{"formula": "NTi", "sg": "Fm-3m", "case": "free-standing 1.2 nm thick (110) film, 8 monolayers, 300 K, transport along [001]", "xc": "PBEsol on rescaled r2SCAN geometries", "remark": "not checked against measurements", "ballistic electrical conductance per unit transverse length [G₀/nm]": 15.5, "ballistic electrical conductance divided by cross-section area [×10¹⁵ S/m²]": 1.01, "ballistic conductance per unit area relative to bulk": 0.893, "conductivity relative to bulk at the same constant relaxation time": 0.658}
{"formula": "NbSi2", "sg": "P6222", "case": "free-standing 0.44 nm thick (0001) film, 2 atomic layers, 300 K, current along [11-20]", "xc": "RPBE on rescaled r2SCAN geometries", "remark": "not checked against measurements", "ballistic electrical conductance per unit transverse length [G₀/nm]": 3.74, "ballistic electrical conductance divided by cross-section area [×10¹⁵ S/m²]": 0.654, "ballistic conductance per unit area relative to bulk": 1.85, "conductivity relative to bulk at the same constant relaxation time": 2.45}
{"formula": "AlRu", "sg": "Pm-3m", "case": "free-standing 1.04 nm thick (100) film, 7 atomic layers, Al-terminated on both sides, ordered F adlayer of 5.6 atoms/nm² on the top surface, T = 300 K, transport along [010]", "xc": "RPBE on rescaled r2SCAN geometries", "remark": "not checked against measurements", "ballistic electrical conductance per unit transverse length [G₀/nm]": 11.7, "ballistic electrical conductance divided by cross-section area [×10¹⁵ S/m²]": 0.860, "ballistic conductance per unit area relative to bulk": 0.693, "conductivity relative to bulk at the same constant relaxation time": 0.585, "ballistic conductance normalized to the clean-film value in the same crystallographic direction": 1.15}
{"formula": "AlNi", "sg": "Pm-3m", "case": "free-standing 0.41 nm thick (111) film, 5-atomic-layer slab, Al termination on both surfaces, 300 K, current ∥ [10-1]", "xc": "RPBE on rescaled r2SCAN geometries", "remark": "not checked against measurements", "ballistic electrical conductance per unit transverse length [G₀/nm]": 4.82, "ballistic electrical conductance divided by cross-section area [×10¹⁵ S/m²]": 0.888, "ballistic conductance per unit area relative to bulk": 0.891, "conductivity relative to bulk at the same constant relaxation time": 0.926}
{"formula": "Ir", "sg": "Fm-3m", "case": "free-standing 1.09 nm thick (110) film, 8 atomic planes, ordered array of 9.5 Cl adatoms per nm² on the upper surface, at 300 K, current flow in the [001] direction", "xc": "PBEsol on rescaled r2SCAN geometries", "remark": "not checked against measurements; functionals differ widely on its moments; the adsorbed atoms are so close that they probably repel and overlap", "ballistic electrical conductance per unit transverse length [G₀/nm]": 15.6, "ballistic electrical conductance divided by cross-section area [×10¹⁵ S/m²]": 1.12, "ballistic conductance per unit area relative to bulk": 0.543, "conductivity relative to bulk at the same constant relaxation time": 0.252}
{"formula": "Si₂W", "sg": "I4/mmm", "case": "free-standing 0.23 nm thick (110) film, 1 atom thick, at 300 K, current in the [1-10] direction", "xc": "r²SCAN", "remark": "not checked against measurements; magnetic here, unlike the bulk, perhaps spuriously", "G_ball/W (ΔEF = -0.2 eV) [G₀/nm]": 4.49, "G_ball/W (ΔEF = -0.1 eV) [G₀/nm]": 4.86, "G_ball/W (ΔEF = +0.1 eV) [G₀/nm]": 4.91, "G_ball/W (ΔEF = +0.2 eV) [G₀/nm]": 4.60}
{"formula": "TaP", "sg": "I41md", "case": "free-standing 0.43 nm thick (112) film, 4 atomic layers, unlike faces with the top one Ta-terminated, 300 K, current along [1-10]", "xc": "RPBE on rescaled r2SCAN geometries", "remark": "not checked against measurements; very sensitive to the Fermi level", "ballistic electrical conductance per unit transverse length [G₀/nm]": 0.286, "ballistic electrical conductance divided by cross-section area [×10¹⁵ S/m²]": 0.0505, "ballistic conductance per unit area relative to bulk": 0.947, "conductivity relative to bulk at the same constant relaxation time": 0.414}
{"formula": "Ag", "sg": "Fm-3m", "case": "free-standing 0.95 nm thick (111) film, 4 atomic layers, 300 K, current along [1-21]", "xc": "r²SCAN", "remark": "not checked against measurements", "ballistic electrical conductance per unit transverse length [G₀/nm]": 10.9, "ballistic electrical conductance divided by cross-section area [×10¹⁵ S/m²]": 0.892, "ballistic conductance per unit area relative to bulk": 1.03, "conductivity relative to bulk at the same constant relaxation time": 0.998}
{"formula": "CoSi2", "sg": "Fm-3m", "case": "free-standing 3.07 nm thick (111) film, 30 atomic layers, both faces Si-terminated and cut 0.77 Å above the next Co layer, with 8.2 O atoms/nm² adsorbed in an ordered layer on the top face, 300 K, current along [10-1]", "xc": "r²SCAN", "remark": "not checked against measurements", "G_ball/W (ΔEF = -0.2 eV) [G₀/nm]": 32.8, "G_ball/W (ΔEF = -0.1 eV) [G₀/nm]": 31.1, "G_ball/W (ΔEF = +0.1 eV) [G₀/nm]": 28.2, "G_ball/W (ΔEF = +0.2 eV) [G₀/nm]": 26.6}
{"formula": "PtAl", "sg": "P213", "case": "free-standing 0.73 nm thick (100) film, 6 atomic layers, both faces Al/Pt-terminated and cut 0.92 Å above the next Al/Pt layer, 300 K, current along the more conductive in-plane <100> axis", "xc": "PBEsol on rescaled r2SCAN geometries", "remark": "not checked against measurements", "ballistic electrical conductance per unit transverse length [G₀/nm]": 4.60, "ballistic electrical conductance divided by cross-section area [×10¹⁵ S/m²]": 0.489, "ballistic conductance per unit area relative to bulk": 2.34, "conductivity relative to bulk at the same constant relaxation time": 2.10}
{"formula": "MoSi₂", "sg": "I4/mmm", "case": "free-standing 1.17 nm thick (001) film, 9-atomic-layer slab, both surfaces Si-terminated, unrelaxed spacing of 1.29 Å to the subsurface Mo layer, ordered F adlayer (9.7 atoms/nm²) on the top surface, T = 300 K, transport along [110]", "xc": "r²SCAN", "remark": "not checked against measurements", "G_ball/W (ΔEF = -0.2 eV) [G₀/nm]": 5.72, "G_ball/W (ΔEF = -0.1 eV) [G₀/nm]": 5.29, "G_ball/W (ΔEF = +0.1 eV) [G₀/nm]": 5.23, "G_ball/W (ΔEF = +0.2 eV) [G₀/nm]": 5.37}
{"formula": "Os", "sg": "P63/mmc", "case": "free-standing 1.9 nm thick (10-10) film, 16 atomic layers, both faces Os-terminated and cut 0.79 Å above the next layer, 300 K, current along [0001]", "xc": "r²SCAN", "remark": "not checked against measurements; magnetic here, unlike the bulk, perhaps spuriously; functionals differ widely on its moments", "ballistic electrical conductance per unit transverse length [G₀/nm]": 24.3, "ballistic electrical conductance divided by cross-section area [×10¹⁵ S/m²]": 0.994, "ballistic conductance per unit area relative to bulk": 0.691, "conductivity relative to bulk at the same constant relaxation time": 0.484, "G↑/(G↑ + G↓) in the ballistic limit (↑ = majority spin) [%]": 52}